Computed values

Compound & System & Method & Remark & log10(k/s⁻¹) at 400 °C & log10(k/s⁻¹) at 600 °C & log10(k/s⁻¹) at 800 °C & log10(k/s⁻¹) at 1000 °C \\
\hline
otherwise Cl-saturated Si(001)(2×1) containing rebonded SB steps & reaction Cl* + H* → HCl(g) (recombinative desorption) at two neighbouring rebonded atoms at a step's foot (Si-Cl and Ge-H), in-plane supercell area 4.73 nm² & transition-state theory on HSE06-D3(BJ)//r2SCAN+rVV10 with a ωB97M-V cluster correction & r2SCAN+rVV10 missed its lab check on barriers; the products lie above the transition state; the saddle may be that of another motion & -4.1 & 0.1 & 2.8 & 4.6 \\